DFT results

formula & space group & system & functional & density of states within about 0.4 eV of the Fermi level [states/eV per atom] \\
\hline
SnPt$_{4}$S$_{7}$Se$_{3}$ & P3m1, #156 & P = 3 GPa & OFR2 & 0.130 \\
Nb$_{11}$Mo & Immm, #71 & fixed V$_{11}$Mo cell & r2SCAN+SOC & 0.855 \\